Computed values

According to HSE06, a pair made of a substitutional Li impurity at the Al site and a substitutional Sc impurity at the Al site in wurtzite aluminium nitride [P63mc] (charge -1, spin 1/2, about Cs symmetry, nucleus: N with 3 Al at 1.82 to 1.85 Å and 1 Li at 1.95 Å, 3.21 Å from the atom with the most spin, mean of 2 alike) has a ¹⁴N isotropic hyperfine coupling constant of 4.35 MHz, a dipolar hyperfine coupling T of ¹⁴N (A∥ = A_iso + 2T) of 2.80 MHz, a Voronoi spin population of the atom of 0.052 electrons, a spin-up minus spin-down s occupation in the atom's PAW sphere of 0.002 electrons and a p-orbital spin population in the atom's PAW sphere of 0.038 electrons.